DFT results

Q: What does LAK with a full core hole on r2SCAN geometries give for an O atom (of a hydroxyl; neighbours Ga at 1.92 Å (which has 4 O), In at 2.21 Å (6 O), Zn at 2.29 Å (5 O); H at 0.982 Å; 0.98 Å from the defect) at interstitial H (charge +1; as a hydroxyl; nearest metals Zn at 2.2 Å, Ga at 2.3 Å, In at 2.4 Å, In at 2.6 Å and Zn at 2.7 Å) in non-crystalline InGaZnO$_4$ (broadened by 1 eV, energy scale aligned to the experimental peak of ZnO) (remark: such values missed their lab check; a learned potential made the glass)?
A: The O K-edge onset energy (σ = 0.25 Mb) is 533.93 eV, the O K-edge XAS centroid (528–548 eV) is 539.40 eV, the location of the 1st of 2 maxima in the O K-edge absorption cross-section is 536.6 eV and the E$_{peak}$ (O K-edge XAS, 2nd of 2 peaks) is 540.1 eV.